We ran HSE06 ΔSCF on r2SCAN+rVV10 geometries on a surface Al atom (bonded to 5 O, and to Br of the adsorbate; 0.1 Å below the adsorbate-free surface's top heavy atom) beside reacted HBr (split into Br (on Al) and H (on O)) on bare (1-102) surface of α-Al2O3 (θ = 0.82 nm⁻²) (remark: its lab check passed, but had no case like this; other products may be lower) and found that its Al 2p3/2 binding energy shift relative to the substrate peak is 0.08 eV.
When an Al atom (bonded to 3 Cl, and to 2 F of the surface) of intact adsorbed AlCl3 on partially F-terminated AlN(0001) (three F to every four top Al atoms) (θ = 1.00 nm⁻²) is calculated with HSE06 ΔSCF on r2SCAN+rVV10 geometries (remark: not checked against measurements; the slab has an unscreened polarization field; partly dissociated, with a bond stretched by over 18%; at best metastable, as a reacted form is lower; a bond of the surface opens), the aluminum 2p3/2 core-electron binding energy shift (ΔCEBE) from Al bonded to 3 Cl in gaseous AlCl3 is -0.15 eV.